Calculated properties

| crystal | system | method | remark | result |
|---|---|---|---|---|
| rhombohedral InSe | aluminum interstitial (Alᵢ) | DFT-HSE06 | the guest may have taken a host atom's site; this charge state isn't settled | nearest-neighbour Al–Se distance, charge state +2 2.41 Å |
| Sn-site Al in free-standing 1T-SnSe₂ single layer | - | DFT-HSE06 | r2SCAN+rVV10 and HSE06 give different structures; such sites, shapes and spins missed their lab check | nearest-neighbour Al–Se distance in charge state 0 2.56 Å; Bader net charge on aluminum in charge state 0 2.21 e |